When a surface Ti atom (bonded to 7 Si, and to O and C of the adsorbate; level with the adsorbate-free surface's top heavy atom) beside intact adsorbed COS on bare C54-TiSi2(001) (coverage 0.64 per nm²) is calculated with r2SCAN ΔSCF on r2SCAN+rVV10 geometries (remark: its lab check passed, but had no case like this; the thin slab distorts; the surface is metastable, as it has a lower form; partly dissociated, with a bond stretched by over 18%; its calibration, in a metal, may not carry over), the E$_B$(Ti 2p3/2) (E$_F$ = 0, calibrated to one experimental line) is 454.01 eV. We ran r2SCAN ΔSCF on r2SCAN+rVV10 geometries on a Ti atom (bonded to 4 Cl, and to O of the surface) of intact adsorbed TiCl4 on bare (001) surface of monoclinic HfO$_2$ (adsorbed at a surface density of 0.95 × 10¹⁴ per cm²) (remark: its lab check passed, but had no case like this; the surface is metastable, as it has a lower form; its calibration, in a metal, may not carry over; at best metastable, as a reacted form is lower; less sure, as electrons probably drifted into a level that the hole pulls down; less sure for a transition metal in a compound) and found that its Ti 2p3/2 binding energy (referenced to the vacuum level of the adsorbate-free surface, calibrated to one measured line) is 463.48 eV.